Computed values

With SevenNet-l3i5 (machine-learned potential), we obtain for Co3Pb2S2 in R-3m a bulk modulus of 80 GPa. Calculations on ZrTaNb$_{2}$N$_{4}$ in Pmm2 with SevenNet-l3i5 (machine-learned potential) yield a bulk modulus of 293 GPa. With PET-MAD-S 1.6 (machine-learned potential), we obtain for In$_{2}$GaP$_{2}$As in P3m1 a bulk modulus of 64 GPa. Measurements on Ir (Fm-3m) find a bulk modulus of 371 GPa (fcc, 298 K, annealed). Calculations on Ir (iridium) with r2SCAN yield a bulk modulus of 378 GPa. Calculations on Li$_{3}$In in Fm$\bar{3}$m with PBE yield a bulk modulus of 26 GPa. Experimentally, TaC (Fm-3m) has a bulk modulus of 330 GPa (298 K, isothermal). With AM05, we obtain for rock-salt TaC in Fm-3m a bulk modulus of 351 GPa. With PET-OMat-S (machine-learned potential), we obtain for TiWGe2 in Pmm2 a bulk modulus of 155 GPa. With PET-OMAD-S (machine-learned potential), we obtain for RbN2 in I4/mmm a bulk modulus of 17 GPa. With PBE+D3(BJ), we obtain for HfSe2 in P63mc (on the lattice of HfS2) a bulk modulus of 70 GPa. Calculations on CdZnSSe in P3m1 with PET-OMat-S (machine-learned potential) yield a bulk modulus of 52 GPa. With PET-MAD-S 1.6 (machine-learned potential), we obtain for ordered CdS$_{0.75}$Te$_{0.25}$ in Cm a bulk modulus of 52 GPa. With PBEsol, we obtain for ordered ZnS$_{0.5}$Se$_{0.5}$ in P$\bar{4}$m2 a bulk modulus of 71 GPa. With PBE, we obtain for LiLaZrTiO$_{6}$ in P2/m a bulk modulus of 155 GPa. With PBE, we obtain for CdHgSSe in P3m1 a bulk modulus of 47 GPa. With LDA, we obtain for NaAlSSe in R3m a bulk modulus of 36 GPa. With PET-MAD-S 1.6 (machine-learned potential), we obtain for Al$_{3}$P$_{2}$As in C222$_{1}$ a bulk modulus of 75 GPa. Calculations on Rb$_{4}$SnS$_{4}$ in P$\bar{4}$3m with LDA yield a bulk modulus of 26 GPa. Calculations on HfPtS2Se2 in Pm with PET-OMat-S+D3(BJ) (machine-learned potential) yield a bulk modulus of 42 GPa. With MACE-MPA-0+D3(BJ) (machine-learned potential), we obtain for In$_{8}$GeSiO$_{16}$ in P$\bar{1}$ a bulk modulus of 73 GPa. Calculations on Nb$_{4}$CrN$_{5}$ in R$\bar{3}$m with PET-OMat-S (machine-learned potential) yield a bulk modulus of 270 GPa. With PET-OMat-S (machine-learned potential), we obtain for Th$_{2}$Cu in I4/mcm a bulk modulus of 65 GPa. With AM05, we obtain for Heusler Ru$_{2}$FeSn a bulk modulus of 227 GPa. With GFN1-xTB (tight binding), we obtain for In$_{4}$NPAs$_{2}$ in I$\bar{4}$ a bulk modulus of 60 GPa. Calculations on V$_{2}$MnRu in P4/mmm with SevenNet-l3i5 (machine-learned potential) yield a bulk modulus of 304 GPa.